Calculations on Al<sub>2</sub>B<sub>4</sub>SbPAs<sub>4</sub> (Cm, #8) with DD-RSH-CAM+SOC yield a theoretical band gap of 0.73 eV.

With HSE06, we obtain for Al<sub>2</sub>Li<sub>2</sub>SeS<sub>3</sub> (P1, #1) (P1 atomic arrangement with 58% mixed pairs) a theoretical band gap of 3.13 eV.

Calculations on Hf2Zr2SSe7 (P3m1) (+3% biaxial strain in the (0001) plane, other dimensions held) with HSE06 yield a theoretical band gap of 1.26 eV.

Calculations on Co<sub>5</sub>Ni<sub>2</sub>Pt<sub>2</sub>Ru (P4mm, #99) with PBEsol+SOC yield a theoretical band gap of 0.00 eV.

Calculations on PtTi<sub>3</sub>S<sub>8</sub> (R-3m, #166) (+4.5% (0001) biaxial strain) with GW (G0W0@HSE06) yield a theoretical band gap of 1.36 eV.

Calculations on MgSrBa<sub>2</sub>S<sub>4</sub> (P2/m, #10) with PBEsol yield a theoretical band gap of 1.90 eV.

With HSE06, we obtain for MgGe<sub>2</sub>Sn<sub>2</sub>O<sub>5</sub> (Cm, #8) a theoretical band gap of 2.27 eV.

Calculations on PbCd<sub>3</sub>Te<sub>4</sub> (P-43m, #215) with HSE06 yield a theoretical band gap of 1.08 eV.

Calculations on C6H2Cl2O4 (P21/c) (+2% biaxial strain in the (001) plane) with HSE06+D3 yield a theoretical band gap of 2.09 eV.

With HSE06, we obtain for Ni<sub>4</sub>PdCo (C2/m, #12) a theoretical band gap of 0.00 eV.

Calculations on Ru2CoPt4Cu (P4/mmm) (-1.5% biaxial strain in the (001) plane, other dimensions held) with HSE06 yield a theoretical band gap of 0.00 eV.

With HSE06+D3(BJ), we obtain for VSe<sub>2</sub> (P6<sub>3</sub>mc, #186) (remark: doubtful) a theoretical band gap of 0.32 eV.